First-principles data

Crystal, Space group, Method, Result
Ta5Zn, Cmmm, DFT-r2SCAN, field gradient Vzz (Zn) -0.65 ×10²¹ V/m²; field gradient's asymmetry (Zn) 0.79; quadrupole coupling size (Zn) 1.91 MHz; highest NQR line (Zn) 0.524 MHz
BaSrGa3, Cmcm, DFT-r2SCAN, mean Bader basin volume (Ba) 34.2 Å³; mean Bader basin volume (Sr) 21.3 Å³; mean Bader basin volume (Ga) 31.2 Å³
tetragonal Ni9Ge4B2, I-42m, DFT-r2SCAN, "electrons per atom (filled shells, Ni 3d) 8.9; band centre from the Fermi level (filled shells, Ni 3d) -2.45 eV; electrons per atom (filled shells, Ge 4s) 1.5; band centre from the Fermi level (filled shells, Ge 4s) -9.83 eV; electrons per atom (filled shells, Ge 4p) 3.0; band centre from the Fermi level (filled shells, Ge 4p) -4.61 eV"
Ag2PdSnF8, P-1, DFT-r2SCAN, "electrons per atom (filled shells, Sn 5p) 0.7; band centre from the valence band top (filled shells, Sn 5p) -6.18 eV; electrons per atom (filled shells, F 2p) 5.6; band centre from the valence band top (filled shells, F 2p) -4.70 eV"